DFT (PBEsol) run on TiMoC (I41md), (110) surface, 4.5 Å film finished: density of states within about 0.2 eV of the Fermi energy = 0.735 states/eV per atom
DFT-LDA run on Ir2 Mg1 O6 (001) surface (P42/mnm), 9.3 Å thick film finished: density of states within about 0.2 eV of the Fermi energy = 0.691 states/eV per atom
r2SCAN+SOC run on Nb2CSb (R-3m), (11-20) surface, 9.8 Å film finished: density of states within about 0.2 eV of the Fermi energy = 0.620 states/eV per atom
HSEsol run on Mn1 Rh3 Sc2 (100) surface (Cmmm), 6.5 Å thick film finished: density of states within about 0.2 eV of the Fermi energy = 0.328 states/eV per atom, spin polarisation near the Fermi level = -8.92 %, highest spin moment of any atom = 4.527 μB
DFT (PBEsol) run on As2 Ba1 Hf1 (11-20) surface (R-3m), 10.0 Å thick film finished: density of states within about 0.2 eV of the Fermi energy = 0.310 states/eV per atom
optB88-vdW run on Al1 Ru3 Ta2 (110) surface (P4/mmm), 8.8 Å thick film (remark: doubtful) finished: density of states within about 0.2 eV of the Fermi energy = 0.488 states/eV per atom
r2SCAN+SOC run on Ti4GeSi (P4/mcc), (101) surface, 3.9 Å film finished: density of states within about 0.2 eV of the Fermi energy = 1.242 states/eV per atom
hybrid DFT (HSE06) run on Ir1 Mn3 (111) surface (Pm-3m), 8.2 Å thick film (remark: doubtful: the run may have ended in a false, metastable or unconverged electronic or spin state) finished: density of states within about 0.2 eV of the Fermi energy = 0.409 states/eV per atom, spin polarisation near the Fermi level = 23.30 %, highest spin moment of any atom = 3.822 μB
DFT (PBEsol) run on Ag1 Cu9 (110) surface (Pmmm), 4.2 Å thick film finished: density of states within about 0.2 eV of the Fermi energy = 0.330 states/eV per atom
DFT (PBEsol) run on Ca1 Mg4 Pd2 (001) surface (P42/mnm), 8.8 Å thick film (remark: doubtful) finished: density of states within about 0.2 eV of the Fermi energy = 0.558 states/eV per atom
HSEsol run on Cu1 In3 (P21/m) finished: density of states within about 0.2 eV of the Fermi energy = 0.320 states/eV per atom
DFT (r2SCAN) run on Al3 Fe1 Sc4 (110) surface (P4/mmm), 11.3 Å thick film finished: density of states within about 0.2 eV of the Fermi energy = 0.710 states/eV per atom
DFT (r2SCAN) run on As1 La1 Pd1 Rh1 Sb1, (100) slab, ~9 Å thick, indexed on the ordered crystal's axes, outermost Rh replaced by Cu finished: density of states within about 0.2 eV of the Fermi energy = 0.392 states/eV per atom
r2SCAN+rVV10 run on Ba1 Ga2 Ni1 (001) surface (Cmcm), 3.5 Å thick film finished: density of states within about 0.2 eV of the Fermi energy = 0.858 states/eV per atom
hybrid DFT (HSE06) run on Nb2V2C3 (C2/m) finished: density of states within about 0.2 eV of the Fermi energy = 0.385 states/eV per atom
DFT-LDA run on Fe1 Mn3 (P63/mmc) finished: density of states within about 0.2 eV of the Fermi energy = 1.210 states/eV per atom
DFT (PBEsol) run on Al1 Ru3 Ta4 (P4/mmm) finished: density of states within about 0.2 eV of the Fermi energy = 0.953 states/eV per atom, Hill-averaged shear modulus GH = 70.37 GPa, polycrystalline Young's modulus (Hill) = 190.3 GPa, C11 = 357.7 GPa, C12 = 124.7 GPa, C13 = 172.2 GPa
DFT (PBEsol) run on Cu3 Ir1 Rh3 (0001) surface (P63/m), 10.8 Å thick film finished: density of states within about 0.2 eV of the Fermi energy = 1.147 states/eV per atom
DFT (PBEsol) run on Co5 Pt4 (100) surface (I4/mmm), 7.8 Å thick film finished: density of states within about 0.2 eV of the Fermi energy = 1.146 states/eV per atom, spin polarisation near the Fermi level = -57.63 %, highest spin moment of any atom = 2.008 μB
hybrid DFT (HSE06) run on Ag1 Al5 Ni4 (110) surface (P4/mmm), 8.1 Å thick film finished: density of states within about 0.2 eV of the Fermi energy = 0.332 states/eV per atom
OFR2 run on La2 P1 Pd6 (R-3m) finished: density of states within about 0.2 eV of the Fermi energy = 0.559 states/eV per atom
hybrid DFT (HSE06) run on SrPd2P4, (100) film, about 10 Å thick (on the ordered crystal's own axes), with As for the outermost P finished: density of states within about 0.2 eV of the Fermi energy = 0.083 states/eV per atom
r2SCAN+rVV10 run on TiCoAl2 (R-3m), (11-20) surface, 5.5 Å film finished: density of states within about 0.2 eV of the Fermi energy = 0.728 states/eV per atom, spin polarisation near the Fermi level = 2.88 %, highest spin moment of any atom = 1.733 μB
SCAN+rVV10 run on B2 Co2 Mg1 (100) surface (I4/mmm), 6.9 Å thick film finished: density of states within about 0.2 eV of the Fermi energy = 0.295 states/eV per atom
DFT (PBEsol) run on CrB-type TaB (100) surface, 9.8 Å thick film finished: density of states within about 0.2 eV of the Fermi energy = 0.518 states/eV per atom
HSEsol run on Al1 Pb2 Zr5 (101) surface (I4/mcm), 12.3 Å thick film finished: density of states within about 0.2 eV of the Fermi energy = 0.705 states/eV per atom
DFT (r2SCAN) run on Au1 In1 Sr1 (010) surface (Pnma), 4.7 Å thick film finished: density of states within about 0.2 eV of the Fermi energy = 0.625 states/eV per atom
r2SCAN+SOC run on BaSrZnAl (R3m), (11-20) surface, 6.7 Å film finished: density of states within about 0.2 eV of the Fermi energy = 1.096 states/eV per atom
DFT (r2SCAN) run on Ge1 La3 N1 (100) surface (P4/mbm), 3.5 Å thick film finished: density of states within about 0.2 eV of the Fermi energy = 1.445 states/eV per atom
DFT (PBEsol) run on Ag1 Ru1 Sc1 Y1 (110) surface (P4mm), 11.7 Å thick film finished: density of states within about 0.2 eV of the Fermi energy = 0.671 states/eV per atom
optPBE-vdW run on Ru2PtAl3 (Cmmm), (100) surface, 8.4 Å film finished: density of states within about 0.2 eV of the Fermi energy = 0.590 states/eV per atom
hybrid DFT (HSE06) run on ordered Hf1.5Zr0.5CSn (11-20) surface (P3m1), 5.0 Å thick film (remark: doubtful) finished: density of states within about 0.2 eV of the Fermi energy = 0.440 states/eV per atom